Simulation summary

[RPA@PBEsol//r2SCAN+rVV10] SiH₄ on the hydroxylated (111) surface of cubic bixbyite Y₂O₃, 3.1 bridging OH nm⁻², non-dissociative adsorption, θ = 0.52 nm⁻² (remark: not checked against measurements): ΔE_ads (negative means binding) = -0.62 eV
[ωB97M-V//PBE0-D3(BJ)] the gas-phase reaction SiMe3(NHSiMe3) + NH3 → SiMe2(NH2)(NHSiMe3) + CH4 (remark: not checked against measurements; the barrier from the reactants' complex may be much higher): one-step enthalpic barrier at 298 K, measured from the isolated reactants = 202.6 kJ/mol, one-step Gibbs free energy barrier at 298 K and 1 bar relative to the separated reactants = 249 kJ/mol, one-step Gibbs free energy barrier at 500 K and 1 bar relative to the separated reactants = 281 kJ/mol, one-step Gibbs free energy barrier at 700 K and 1 bar relative to the separated reactants = 313 kJ/mol
[rev-vdW-DF2 on r2SCAN+rVV10 geometries] phosphosilicate glass (P/Si molar ratio 0.125, simulated as Si₃₂P₄O₇₄), reaction Si-O + HF → Si-F + H-O of one molecule with one Si-O bond, lowest value found among bonds of this type (remark: the same calculation in r2SCAN+rVV10 missed its lab check on reaction energies; the glass is a bond-switching model): ΔEr with respect to the isolated gas molecule and the empty glass host (exothermic if < 0) = -0.64 eV
[rev-vdW-DF2] CH2CHC adsorbed on Si-terminated tetragonal MoSi2(112) (remark: this method missed its lab check): ΔEf [CH₄(g)/H₂(g) reference] = 2.56 eV
[r2SCAN with HSE06 band edges] ferroelectric LiTaO₃, germanium incorporated on the tantalum sublattice (GeTa), under the most favourable growth conditions for the dopant, Δμ_Ge = -3.27 eV and Δμ_Ta = -8.33 eV relative to the elemental phases (remark: not checked against measurements): ΔEf(q = +3) with the Fermi energy at the VBM = -1.03 eV, ΔEf(q = +2) with the Fermi energy at the VBM = 0.11 eV, ΔEf(q = +1) with the Fermi energy at the VBM = 1.37 eV, ΔEf(q = 0) with the Fermi energy at the VBM = 2.40 eV, ΔEf(q = -1) with the Fermi energy at the VBM = 3.49 eV, ΔEf(q = -3) with the Fermi energy at the VBM = 13.62 eV
[r2SCAN+rVV10] (31-40) 180° domain wall in wurtzite CdSe, kinked IDB*, kink spacing 3½ cells, migrating by kink motion (remark: not checked against measurements): domain wall energy = 119.6 mJ/m², Peierls energy barrier for one-step translation of the whole domain wall = 44.3 mJ/m², critical field for barrierless motion of the entire domain wall at 0 K = 17 MV/cm, domain-to-domain polarization change, ΔP = 98.0 μC/cm²
[r2SCAN with semicore states] amorphous phase of InGaZnO₄ (3 K/ps quench), Zn atom (bonded to 4 O at 1.90 to 2.06 Å), defect-free, melt-quenched sample 1 (remark: such values missed their lab check; a learned potential made the glass): ⁶⁷Zn quadrupole coupling constant (C_Q) = -24.2 MHz
[RPBE] single Al adatom on Al(111) under 3% biaxial compressive strain (remark: not checked against measurements): lowest hopping diffusion barrier = 0.015 eV